First-principles data

Task: estimate the N12 result for Sc6SiZn5 in Cmmm.
Answer: electronic DOS in a window of about ±0.4 eV centered on the Fermi energy 0.741 states/eV per atom

Task: estimate the OFR2 result for a neutral Zr-on-Pt antisite (next to 3 Se and 3 Te) in ZrPtSe2Te2 in P3m1 (36-atom cell, from the pure elements) (remark: doubtful: it includes the strain energy of another functional's geometry).
Answer: formation enthalpy -1.29 eV

Task: estimate the DFT-r2SCAN result for a neutral O interstitial defect (O_i) in GaHfRh6 in P4/mmm (32-atom cell).
Answer: maximum change in position of a host atom 0.167 Å

Task: estimate the HSE12s result for a two-dimensional (2D) nanosheet of HfSSe in C2/c (1 layer).
Answer: ionization potential 6.57 eV

Task: estimate the DFT-r2SCAN result for Cu2HgSnSe3Te in Cm.
Answer: cell length a 8.439 Å, lattice parameter b 8.429 Å and unit-cell parameter c 7.186 Å

Q: What does r2SCAN+SOC give for LaRuIrAs2 in I-4m2?
A: The electronic DOS in a window of about ±0.4 eV centered on the Fermi energy is 0.499 states/eV per atom.

Q: What does r2SCAN+D3(BJ)-ATM give for a neutral Hf vacancy (VHf) (site 2 of 2) in GeHf2O8Ti in P2 (36-atom cell)?
A: The net spin magnetic moment per cell is 4 μ_B and the largest atomic spin magnetic moment is 1.147 μ_B.

Q: What does DFT-r2SCAN give for a (111) slab of L12 NbRh3 (8.9 Å film)?
A: The electronic DOS in a window of about ±0.2 eV centered on the Fermi energy is 1.006 states/eV per atom.